Simulation summary

| crystal | system | functional | maximal displacement magnitude among host atoms [Å] | host-lattice distortion energy E_dist [eV] |
|---|---|---|---|---|
| C adatom on the mixed Ni/Si-terminated NiSi(111) surface | axes b < a < c, 1.3 C atoms/nm², most stable site | rev-vdW-DF2 | 0.51 | 0.72 |